Calculated properties

At the rev-vdW-DF2//r²SCAN+rVV10 level, the reaction MoF6 → MoF5* + F* at a full inhibitor layer of bis(dimethylamino)dimethylsilane (bound by SiMe2(NMe2)2 + H* → SiC4H12N* + C2H7N; 1.8 per nm²) on amorphous Al2O3 surface with an OH density of 7.2 nm⁻² (1.11 nm² supercell) (remark: not checked against measurements; from a constrained structure, not a true saddle; one patch of a glass that a learned potential made; other bonds change too; the slab has a lower form; the top may be a constrained point on the way into the layer) shows a TS energy on the inhibited surface relative to that on the uninhibited surface, each at its best site of 0.28 eV.